formula & case & functional & remark & mass-weighted displacement ΔQ between the charge states (-3/-4) [amu^½ Å] & largest displacement of an atom between the charge states (-3/-4) [Å] \\
\hline
baddeleyite-type hafnium(IV) oxide & Ru$_{\mathrm{Hf}}$, overall spin moment 1 μB when the defect charge is -3, 0 μB when it is -4, metastable arrangement when it is -3 & HSE06 hybrid DFT & one charge is never the lowest (negative U) & 9.27 & 0.94 \\